Calculated properties

| crystal | symmetry | theory | result |
|---|---|---|---|
| Ca4BiSbN | I4mm | r2SCAN+rVV10 | interband ε2 (0.5 eV) 17; interband ε2 (0.75 eV) 9.9; interband ε2 (1 eV) 13; interband ε2 (1.25 eV) 5.0; interband ε2 (1.5 eV) 3.1; interband ε2 (2 eV) 0.19 |
| intermetallic Sc6Ni2Au | Immm | r2SCAN | reflectance (450 nm) 48 %; reflectance (550 nm) 51 %; reflectance (633 nm) 55 %; reflectance (650 nm) 56 % |
| K2NbBr4Cl2 | C2/m | r2SCAN+rVV10 | mean electron effective mass 2.10 electron masses |
| lanthanum copper titanium oxide La2CuTi3O10 | I-4m2 | r2SCAN | log moment slope with log volume 1.22; hydrostatic bulk modulus 134 GPa |